We ran G0W0@r2SCAN on Cs<sub>2</sub>Pt<sub>3</sub>S<sub>4</sub> (cesium platinum sulfide) (space group Fmmm) and found that its calculated E<sub>g</sub>,dir − E<sub>g</sub> (G0W0, no excitonic effects) is 0.08 eV.

We ran r2SCAN on GdCoSi<sub>2</sub> (gadolinium cobalt silicide) (space group Cmcm) and found that its G is 67 GPa and its Young modulus is 172 GPa.

When Cs2SbCl6 (space group C2/m) is calculated with r2SCAN, the volume per atom is 32.1 A^3/atom.

When Sr<sub>3</sub>Fe<sub>2</sub>O<sub>5</sub>I<sub>2</sub> (space group I4/mmm) is calculated with r2SCAN, the ΔE<sub>f</sub> is -2.29 eV per atom.

We ran an independent-particle absorption spectrum (r2SCAN+U, shifted to HSE06's gap) on AgMnF3 (space group Cmcm) (gap: HSE06, wavelength: 589, thickness: 500) and found that its V<sub>d</sub> is 31.8.

We ran r2SCAN+rVV10 with independent particles and HSE06's gap on K<sub>2</sub>LiTlCl<sub>6</sub> (potassium lithium thallium chloride) (space group Fm-3m) (gap: HSE06, wavelength: 589, thickness: 500) and found that its electronic contribution to the relative permittivity at the independent-particle level is 3.17.

When K<sub>2</sub>FeIO<sub>6</sub> (space group P-3m1) is calculated with r2SCAN+U, the maximum local magnetic moment is 3.99 μ_B, the μ<sub>0M</sub> is 0.00 T and the energy of the lowest non-ferromagnetic order relative to the ferromagnetic state is -13 meV per magnetic atom.

When CoMnSe<sub>4</sub> (cobalt manganese selenide) (space group P2/m) is calculated with r2SCAN (remark: the magnetic order is undecided), the net magnetic moment μ is 0.39 μ_B/atom.